At the r²SCAN+rVV10 level, KSb2 [C2/m, #12] shows a bulk modulus B of 22 GPa.
According to r²SCAN+rVV10, TaRbFr2Po4 [I-42m, #121] has an electron occupation of the 4p subshell per rubidium atom of 6.0, an occupied Rb 4p band centre relative to the VBM of -11.16 eV, an electron occupation of the 5d subshell per tantalum atom of 3.7, an occupied Ta 5d band centre relative to the VBM of -1.62 eV, an electron occupation of the 6p subshell per polonium atom of 4.7 and an occupied Po 6p band centre relative to the VBM of -1.21 eV.